First-principles data

HSE06 predicts that MgGa<sub>2</sub>O(BO<sub>3</sub>)<sub>2</sub> in C2 has a formation energy of -2.3 eV per atom.
r2SCAN+U predicts that TlMnO<sub>3</sub> in Pnma has a magnetic moment of 0.8 μB per atom.
r²SCAN gives MnMo<sub>2</sub>N<sub>3</sub> in P4/mmm a volume of 11 Å³ per atom.
r2SCAN+U predicts that Cs<sub>3</sub>Li<sub>2</sub>Mn<sub>2</sub>O<sub>8</sub> in Cm (remark: the magnetic order is undecided) has a magnetic moment of 0.2 μB per atom.
HSEsol predicts that Na2CdSiS4 in I-4 has a magnetic moment of 0.0 μB per atom.
r²SCAN gives ThCo<sub>2</sub>Ge<sub>2</sub> in I4/mmm (treated as non-magnetic) a formation energy of -0.5 eV per atom.
PBE gives V<sub>2</sub>CN in R-3m a density of 5.97 g/cm³, an energy above competing phases of 122 meV/atom, a cohesive energy of 6.70 eV/atom and a states at Fermi level of 0.54 per eV per atom.
the learned potential PET-OMATPES, at its own relaxed structure and not DFT's predicts that Ta<sub>2</sub>NiSi<sub>2</sub> in C2/m has a volume in a learned potential, at its own relaxed structure of 14.01 Å³ per atom, a formation energy in a learned potential, at its own relaxed structures of -0.642 eV per atom and an energy above rivals in a learned potential, at its own relaxed structures of 12 meV per atom.